DFT results

formula  system  functional  remark  result
isolated neutral Sc–In atom pair  lowest state identified, atoms colliding head-on, vs. initial relative kinetic energy  scalar-relativistic ωB97M-V  not checked against measurements  distance of closest approach (at 1000 eV) 0.603 Å; distance of closest approach (at 3000 eV) 0.4131 Å
isolated neutral Si–Br atom pair  lowest state identified, atoms colliding head-on, vs. initial relative kinetic energy  scalar-relativistic LDA  not checked against measurements  distance of closest approach (at 1 eV) 1.643 Å; distance of closest approach (at 3 eV) 1.584 Å; distance of closest approach (at 10 eV) 1.451 Å; distance of closest approach (at 30 eV) 1.255 Å; distance of closest approach (at 100 eV) 0.973 Å; distance of closest approach (at 300 eV) 0.719 Å
an isolated pair of neutral Ir and Hg atoms  lowest electronic state found, head-on collision, by centre-of-mass energy  scalar-relativistic CCSD(T)  not checked against measurements; lacks spin-orbit coupling, which matters here  distance of closest approach (at 1 eV) 2.218 Å; distance of closest approach (at 30 eV) 1.572 Å
an isolated pair of neutral Zn and Bi atoms  lowest electronic state found, head-on collision, by centre-of-mass energy  scalar-relativistic ωB97M-V  not checked against measurements; lacks spin-orbit coupling, which matters here  distance of closest approach (at 1 eV) 2.186 Å; distance of closest approach (at 3 eV) 1.964 Å; distance of closest approach (at 10 eV) 1.696 Å; distance of closest approach (at 30 eV) 1.438 Å; distance of closest approach (at 100 eV) 1.162 Å